| Crystal | Space group | System | Functional | Remark | Result |
|---|---|---|---|---|---|
| B-Ta₂O₅ | - | Sc atom occupying a Ta lattice site | DFT-HSE06 | - | dNN(Sc–O) at q = 0 1.95 Å; distance of the Sc atom from the lattice site, charge 0 0.23 Å; dNN(Sc–O) at q = -2 1.96 Å; distance of the Sc atom from the lattice site, charge -2 0.03 Å |
| MoP | No. 187 | free-standing 0.48 nm thick (0001) film, 3 atomic planes, top and bottom surfaces terminated by phosphorus | RPBE on rescaled r2SCAN geometries | not checked against measurements | energy ΔE above the bulk crystal at T = 0 K with a black phosphorus reservoir for atoms in excess of stoichiometry 0.549 eV atom⁻¹; excess energy normalized to nominal surface area (T = 0 K, μ of extra atoms taken from black P) 1.44 J/m2 |
| gas-phase reaction CH2CHCCH → CH2CCCH + H | - | - | RPBE//PBE0-D3(BJ) | - | heat of reaction, ΔH, at 298 K 371.5 kJ/mol |
| gas-phase reaction ZrCl3(NH2) → ZrCl2(NH2) + Cl | - | - | CCSD(T)//PBE0-D3(BJ) | not checked against measurements | bond dissociation enthalpy (BDE) at 298 K 475.4 kJ/mol |
| hydroxylated monoclinic HfO2(-111), with 2.3 terminal OH and 2.3 bridging OH per nm² | - | reaction O-H* + SiMe3(OMe) → O-SiMe3* + MeOH (first ligand exchange), 1.31 nm² cell | ωB97M-V//r2SCAN+rVV10 | r2SCAN+rVV10 missed its lab check on barriers; the barrier may be largely the molecule's release from another site; the saddle covers only part of the step | activation energy with respect to the adsorbed reactant 0.87 eV; relative energy of the transition state (zero = separated reactants) -0.58 eV; activation energy of the reverse reaction starting from the adsorbed products 0.64 eV; overall kinetic barrier for reaction and desorption (largest cumulative climb between any state and a later one) 1.39 eV |
| α-Al2O3 | R-3c | P on Al's site, charge -3, spin 1/2, about C1 symmetry, nucleus: O with 3 Al at 1.78 to 1.92 Å and 1 P at 1.94 Å, 1.94 Å from the atom with the most spin | PBEsol on HSE06 geometries | this charge is never the stable one | isotropic part of the ¹⁷O hyperfine tensor -25.1 MHz; anisotropic part b of the ¹⁷O hyperfine interaction (A∥ = a_iso + 2b) -8.04 MHz; CQ(¹⁷O) -1.49 MHz; Voronoi atomic spin population ρ 0.056 electrons |
| amorphous TiO₂ with 4.1 OH/nm² | - | reaction [C6H5N]H* + Ru(EtCp)2 → [C6H5N]Ru(EtCp)* + EtCpH (Ru(EtCp)2 = bis(ethylcyclopentadienyl)ruthenium) at a full inhibitor layer of aniline (bound by aniline + OH* → C6H6N* + H2O; 2.7 per nm²), A = 1.46 nm², P = 10 Pa | transition-state theory on optB88-vdW//r2SCAN+rVV10 | not checked against measurements; an unconfirmed saddle; one patch of a glass that a learned potential made; the separated products may be too high; with estimated vibrations | log10 of the site-normalized net reaction rate in s⁻¹ at 150 °C, with competing channels neglected -15.2; log10 of the site-normalized net reaction rate in s⁻¹ at 250 °C, with competing channels neglected -11.2; log10 of the site-normalized net reaction rate in s⁻¹ at 350 °C, with competing channels neglected -9.7 |
| reaction W(CO)₆(gas) + 4 SiH₃Cl(gas) ⟶ WSi₂(solid) + 2 SiCl₂(gas) + 6 CO(gas) + 6 H₂(gas) | - | - | rev-vdW-DF2 | this method missed its lab check, putting depositions too far uphill | E_elec(products) − E_elec(reactants) 6.24 eV; reaction free energy at 200 °C with each gas at 1 bar 0.07 eV; reaction free energy at 300 °C with each gas at 1 bar -1.08 eV; reaction free energy at 400 °C with each gas at 1 bar -2.23 eV |